[r2SCAN + Landauer transport] (11-21)[1-100] symmetric tilt grain boundary in AlB2-type TiB2 (remark: this method missed its lab check on pure metals' clean boundaries): RA product = 3.45 fΩ m², mean probability of electron backscattering at the interface = 54.1 %, Landauer conductance per unit cross-sectional area = 0.1567 ×10¹⁵ S/m²
[LAK + Landauer transport] CSL Σ=3 asymmetric tilt boundary in fcc Rh, with (11-1) of one grain facing (-1-15) of the other and a common [1-10] tilt axis (remark: the same calculation in r2SCAN missed its lab check): RA product = 0.329 fΩ m², average reflection probability R for electrons incident from the (11-1) grain = 41.3 %, average reflection probability R for electrons incident from the (-1-15) grain = 45.1 %, Landauer conductance per unit cross-sectional area = 1.312 ×10¹⁵ S/m²
[PBEsol + Landauer transport] Σ49 (9-14)[11-2] symmetric tilt grain boundary in fcc Ir (remark: the same calculation in r2SCAN missed its lab check): RA product = 0.613 fΩ m², mean probability of electron backscattering at the interface = 55.8 %, Landauer conductance per unit cross-sectional area = 0.9101 ×10¹⁵ S/m²
[PBEsol + Landauer transport] bcc Mo(110)/Ti-terminated rocksalt TiN(111)/bcc Mo(110) heterostructure with a TiN thickness of 7 atomic planes, listed from the bottom up, matched at 10:9:10 surface cells, strained by up to 0.9%, close-packed rows parallel (remark: the same calculation in r2SCAN missed its lab check on sharp joins of pure metals; an idealized interface): RA product = 2.33 fΩ m², mean probability of electron backscattering at the interface = 73.5 %, Landauer conductance per unit cross-sectional area = 0.3160 ×10¹⁵ S/m²
[PBEsol + Landauer transport] fcc-Ir(111)/bcc-Ta(110)/fcc-Ir(111) double interface enclosing 2 atomic planes of Ta, listed from the bottom up, matched at 6:5:6 surface cells, strained by up to 0.9%, each crystal's close-packed rows turned from the last one's by 19° then 19°, the two leads twinned (remark: the same calculation in r2SCAN missed its lab check on sharp joins of pure metals; an idealized interface): RA product = 1.29 fΩ m², mean probability of electron backscattering at the interface = 71.1 %, Landauer conductance per unit cross-sectional area = 0.5534 ×10¹⁵ S/m²
[r2SCAN + Landauer transport] hcp Zr (10-11)[1-210] symmetric tilt boundary (remark: this method missed its lab check): RA product = 2.57 fΩ m², mean probability of electron backscattering at the interface = 56.8 %, Landauer conductance per unit cross-sectional area = 0.2207 ×10¹⁵ S/m²
[PBEsol + Landauer transport] N-terminated rock-salt TaN(111) / C54 TiSi2(001) junction, listed from the bottom up, matched at 7:3 surface cells, strained by up to 0.3%, each crystal's close-packed rows turned from the last one's by 18°, with a the shortest axis and c the longest (remark: the same calculation in r2SCAN missed its lab check on sharp joins of pure metals; an idealized interface): RA product = 3.29 fΩ m², mean electron reflection probability 1 − ⟨T⟩, incident from the bottom TaN lead = 86.9 %, mean reflection probability, electrons incident from upper TiSi2 = 58.9 %, Landauer conductance per unit cross-sectional area = 0.2216 ×10¹⁵ S/m²
[PBEsol+SOC + Landauer transport] (21-34) twin boundary in WC-type WC (remark: the same calculation in r2SCAN missed its lab check on pure metals' clean boundaries): RA product = 8.19 fΩ m², mean probability of electron backscattering at the interface = 68.7 %, Landauer conductance per unit cross-sectional area = 0.08395 ×10¹⁵ S/m²